Computed values

| Crystal | System | Functional | Remark | Result |
|---|---|---|---|---|
| OH-terminated α-cristobalite SiO<sub>2</sub>(101) with 4.9 OH nm⁻² as single silanols | reaction O-Al(OiPr)2* + H2O → O-Al(OH)(OiPr)* + iPrOH (co-reactant's ligand exchange; following O-H* + Al(OiPr)3 → O-Al(OiPr)2* + iPrOH; the grafted Al is bonded to one O and one OH of the surface), lateral cell size 1.63 nm² | r2SCAN+rVV10 | this method missed its lab check on barriers | activation energy E<sub>a</sub> measured from the adsorbed state 0.31 eV; barrier height measured from the separated reactants -0.78 eV; reverse barrier from the adsorbed products 0.13 eV |
| Ge(111), with one H on each top Ge atom | etch step (*Ge)GeH2F + H(g) → *Ge• + GeH3F(g) (H• breaking the last Ge-Ge back bond), 1.25 nm² cell | HSE06-D3(BJ)//r2SCAN+rVV10 | this method missed its lab check on barriers; semilocal DFT tends to lower or remove radicals' barriers | E<sub>a</sub> from the adsorbed state 0.18 eV; E<sub>TS</sub> − E<sub>separated</sub> reactants 0.17 eV; reverse barrier from the adsorbed products 1.30 eV; overall energy barrier, desorption included (largest energy rise from any state to any later state) 0.30 eV |